Simulation summary

- dried amorphous SiO2, with strained, exposed Si and 1.4 free OH per nm², O atom (in CHO2; bonded to C, and to Si of the surface) of reacted HCOOH (split into CHO2 (on Si) and H (on O)), coverage 0.69 per nm²: PBEsol ΔSCF on r2SCAN+rVV10 geometries (remark: its lab check passed, but had no case like this; one small patch, and a learned potential made the glass; the surface is metastable, as it has a lower form; other products may be lower) EB(O 1s) (adsorbate-free surface E_vac = 0, calibrated to one experimental line) 539.68 eV, O 1s core-level shift with respect to the substrate line 1.51 eV
- hydroxylated (001) face of monoclinic-phase HfO₂ bearing 7.6 bridging OH groups per square nanometer, O atom (in C2H3O2; bonded to C; accepting 2 H bonds from O) of reacted acetic acid (split into C2H3O2 (on Hf) and H (on O)), adsorbed at an areal density of 0.95/nm²: PBEsol ΔSCF on r2SCAN+rVV10 geometries (remark: its lab check passed, but had no case like this; other products may be lower) EB(O 1s) (adsorbate-free surface E_vac = 0, calibrated to one experimental line) 536.78 eV, O 1s core-level shift with respect to the substrate line 1.37 eV